Within RPBE, Cl diffusion along the Σ13 (320)[001] symmetric tilt grain boundary in fcc Cu (remark: the same calculation in r2SCAN missed its lab check; may depend on the cell's width) is found to have an activation energy in the easiest direction minus the bulk's of -0.27 eV and an activation energy in the easiest direction minus the bulk's, plus the segregation energy of -1.37 eV.
Within DFT-HSE06, Se at the O position (Se<sub>O</sub>) in monoclinic hafnium oxide (space group P2<sub>1</sub>/c) (charge -1, spin 1/2, on the O site with 3 Hf at a mean 2.08 Å, about C1 symmetry, nucleus: Hf with 6 O at 2.13 to 2.25 Å and 1 Se at 2.47 Å, with the most spin) (remark: hardly checked against measurements for such a metal; the orbital term is left out, and may be large; the isotropic part lacks core polarization) is found to have a principal ¹⁷⁷Hf hyperfine value (smallest in size) of -14.1 MHz, a principal ¹⁷⁷Hf hyperfine value (middle in size) of -26.0 MHz and a principal ¹⁷⁷Hf hyperfine value (largest in size) of -39.8 MHz.
N on O's site next to a vacancy of O in bixbyite In2O3 (space group Ia-3) (net spin 1 μB at charge +2 and 0 μB at charge +1, in a metastable form at charge +2) was studied in DFT-r2SCAN (remark: one charge is never the lowest (negative U); the host also self-traps holes; from an extrapolated curve; such barriers missed their lab check, and real ones can be far lower), where its Marcus capture barrier (hole capture at charge +1) equals 0.08 eV.
Within HSE06-D3(BJ)//r²SCAN+rVV10, the etch step (*N)2Si(OH)2 + H2O(g) → (*N)Si(OH)3 + *NH (H2O breaking the Si-N back bond, with a neighbouring group of the surface as the proton's relay; once the site has reacted with 1 H2O) on amorphous Si<sub>3</sub>N<sub>4</sub> slab bearing 4.3 NH<sub>2</sub> and 4.3 NH per square nanometer of surface (Si site with initial bond lengths Si-O 1.65, 1.66 Å and Si-N 1.74, 1.74 Å, breaking the 1.74 Å bond, 1.16 nm² cell) (remark: r2SCAN+rVV10 missed its lab check on barriers; its edge-sharing tetrahedra may be unusually reactive; one patch of a glass that a learned potential made; one site of one small amorphous model; the surface is metastable, as it has a lower form) is found to have an activation barrier (from the adsorbed state) of 1.44 eV, a transition-state energy (relative to the separated reactants) of 0.74 eV, a reverse barrier of 1.69 eV and an overall barrier (largest rise from any state to a later one) of 1.44 eV.